First-principles data

We ran PET-MAD-S 1.6 (machine-learned potential) on Cd substituting for Tl in Mo3TlTe3 (P63/m) (1 in 4) and found that its energy of substitution is 1.0 eV.
We ran r²SCAN+D3(BJ)-ATM on the hafnium titanate (001) surface (P2/c) (5.1-Å-thick slab) and found that its IP is 7.1 eV.
We ran LDA on a nanosheet of In<sub>2</sub>TeSe (Cm) (2 monolayers) (remark: doubtful) and found that its IP is 5.4 eV.
When CaLa<sub>3</sub>Sn<sub>2</sub> (P-3m1) is calculated with PET-MAD-S 1.6 (machine-learned potential), the mean atomic volume is 31 Å3/atom.